- Sr₂ZnPBi (Cmc2₁, #36), (110) surface, thickness t = 8.5 Å: SevenNet-l3i5 (machine-learned potential) specific surface energy 0.56 J/m^2
- MgHfZrPd (P4mm, #99), (110) surface, thickness t = 11.5 Å: HISS (remark: doubtful: it includes the strain energy of another functional's geometry) specific surface energy 1.71 J/m^2
- MgGa₂ (I4/mmm, #139), (110) surface, thickness t = 8.6 Å: GAM specific surface energy 0.72 J/m^2
- YAsTe (Pnma, #62), (001) surface, thickness t = 4.0 Å: DFT-r2SCAN specific surface energy 0.51 J/m^2